Simulation summary

CsK$_{2}$AsO$_{4}$(100) (space group I-42m), 12.7-Å-thick slab by GGA-PBEsol => ionisation energy 5.2 eV
Sr$_{2}$Zn$_{2}$GeSn(11-20) (space group P-6m2), 8.9-Å-thick slab by GGA-PBEsol => ionisation energy 3.5 eV
TaNbP$_{2}$(010) (space group Pc), 9.4-Å-thick slab by HSE06 hybrid DFT => ionisation energy 4.1 eV
Mg2Cd3S5 (space group I-4m2), (100) surface, 8.2 Å film by SOGGA => ionisation energy 6.0 eV
MnBiS$_{2}$Cl(010) (space group Pnma), 7.7-Å-thick slab by HSE06 hybrid DFT (remark: not the ground state) => ionisation energy 6.1 eV
Pb$_{6}$Se$_{5}$Te(10-10) (space group P-3m1), 7.5-Å-thick slab by HSEsol => ionisation energy 5.4 eV
Ba$_{2}$CdSb$_{2}$(100) (space group Cmc2$_{1}$), 7.3-Å-thick slab by r2SCAN meta-GGA => ionisation energy 3.6 eV
FrSeO$_{2}$F(010) (space group P2$_{1}$/m), 13.2-Å-thick slab by r2SCAN+D3(BJ)-ATM => ionisation energy 6.7 eV
NbSeI(110) (space group F-43m), 9.4-Å-thick slab by HSE03+SOC (remark: doubtful: this k-mesh is coarse for a metal) => ionisation energy 5.0 eV
IrBiSe(100) (space group P2$_{1}$/c), 12.7-Å-thick slab by r2SCAN meta-GGA => ionisation energy 4.5 eV
BaAlSnH(11-20) (space group P3m1), 6.9-Å-thick slab by r2SCAN+rVV10 => ionisation energy 3.9 eV
K$_{2}$HgCl$_{4}$(001) (space group C2/m), 13.8-Å-thick slab by HSEsol => ionisation energy 6.8 eV
Pb$_{5}$SSe$_{2}$Te$_{2}$(100) (space group Immm), 8.8-Å-thick slab by HSE06 hybrid DFT => ionisation energy 4.7 eV
HgSnS(010) (space group P2$_{1}$/m), 6.0-Å-thick slab by HSE06 hybrid DFT (remark: doubtful) => ionisation energy 5.1 eV
Sc2Se3 (space group P21/m), (010) surface, 5.7 Å film by mBEEF => ionisation energy 5.8 eV
LaOH(110) (space group F-43m), 7.9-Å-thick slab by r2SCAN+rVV10 => ionisation energy 4.6 eV